First-principles data

compound	space group	case	theory	result
Li4SrTe2Br2	P4/mmm	-	SevenNet-0+D3(BJ) (machine-learned potential)	heat of formation -1.36 eV per atom
MgCd2Zn3O6	P3m1	-	LDA	lattice parameter along the a axis 3.271 Å; unit cell dimension c 16.25 Å; calculated density 5.966 g/cm3; mean nearest-neighbour distance 1.964 Å; maximum distance from O to its first-shell neighbors 2.165 Å
ordered InP0.5As0.5	P-4m2	-0.8% biaxial strain in the (110) plane	GGA-PBEsol	mean atomic volume 26.4 A^3/atom
TaO2F	P42/mmc	at 4.5 GPa	PET-MAD-S 1.6+D3(BJ) (machine-learned potential)	mean atomic volume 14.6 A^3/atom